Crystal, Symmetry, Case, Functional, Remark, Result
GaInCa3, Cmcm, "(001) surface plane, 5.3 Å slab", HSEsol, -, calculated bandgap 0.00 eV
MoW2TaP4, P-6m2, "chlorine replacing phosphorus (next to 3 Ta and 3 W), sublattice concentration 1/16", DFT (r2SCAN), -, length of lattice vector a 3.254 Å; c lattice constant 12.93 Å; average of the 6 shortest interatomic distances from the doping site 2.562 Å; ΔV/V (per-atom volumes) 0.355 %
Ga2Sc2La, I4/mmm, "neutral gallium on the lanthanum site, relative to the pure elements, supercell of 25 atoms", DFT (r2SCAN), -, formation enthalpy 3.54 eV
Cd3Mg3S5Te, Cm, "neutral magnesium on the cadmium site (site 3 of 3), relative to the pure elements, supercell of 36 atoms", PET-OMat-S (machine-learned potential), -, formation enthalpy -1.49 eV
Pt6Y2P, R-3m, "(0001) surface plane, 22.7 Å slab", DFT (r2SCAN), -, mean nearest-neighbor separation 2.484 Å; z_max − z_min of the slab's atomic positions 20.38 Å; shortest interatomic distance 2.340 Å
AlIn4N2As3, P1, -, hybrid DFT (HSE06), -, density of states within about 0.4 eV of the Fermi energy 0.083 states/eV per atom
Bi2Mn2Ca, P-3m1, "neutral manganese on the bismuth site, simulation box of 30 atoms", DFT (r2SCAN), "doubtful: the moment doesn't fit the electron count, so bands are partly filled on this k-mesh", total spin magnetic moment of the cell 4.25 μ_B; maximum site-projected spin moment 4.463 μ_B
Sn5Ge7, P3m1, "neutral germanium vacancy (site 2 of 7), simulation box of 36 atoms", r²SCAN0, "doubtful: the step to a band edge, which was taken from another method's bands, may not hold here", calculated energy of the lowest unoccupied state relative to the highest occupied state 0.000 eV
Cs2SrSn2Se4, C2/m, -, PBEsol+D3, -, calculated bandgap 0.70 eV
ZnCdLa2As2O2, P-4m2, "selenium replacing oxygen (site 1 of 2), sublattice concentration 1/16", HSEsol, -, calculated largest spacing between adjacent energy levels near the Fermi level 1.529 eV; calculated energy of the lowest unoccupied state relative to the highest occupied state 1.529 eV
Hf4InN, P2/m, -, DFT (PBEsol), -, heat of formation -0.72 eV per atom
GaZn2LaGe, Imm2, "(100) surface plane, 8.5 Å slab", DFT (PBEsol), -, E_vac − EF 4.01 eV